crystal, symmetry, theory, stiffness matrix element C44 [GPa], Voigt-Reuss-Hill Poisson ratio ν_VRH, polycrystalline longitudinal sound velocity [km/s], S-wave velocity of the polycrystalline material [km/s], θ_D from the mean sound velocity [K]
rhombohedral InGa2AlS6, "R3, #146", SevenNet-0 (machine-learned potential), 15.17, 0.382, 4.936, 2.157, 270.0